DFT results

the gas-phase oxidative addition CoCl2 + SiH2Cl2 → Co(SiH2Cl)Cl3 was studied in ωB97X-D3(BJ), where its q(Co) (Hirshfeld, reactant 1) equals 0.44 e, its Si–Cl interatomic distance for the bond undergoing reaction in the second reactant equals 2.04 Å, its Mayer bond order (MBO) of the reactive Si–Cl bond in the second reactant equals 1.18 and its Hirshfeld charge on Si in the second reactant equals 0.35 e.